Calculated properties

tetragonal CaPtSi3 (I4mm), (100) facet
functional: r2SCAN meta-GGA
E_vac − E_F: 4.13 eV

monoclinic BaCuN (C2/c), (001) facet
functional: r2SCAN meta-GGA
E_vac − E_F: 2.02 eV

orthorhombic HoCd4 (Imma), (011) facet
functional: r2SCAN meta-GGA
E_vac − E_F: 3.99 eV

tetragonal HfMn2Ga5 (I4/mmm), (114) facet
functional: r2SCAN meta-GGA
E_vac − E_F: 4.39 eV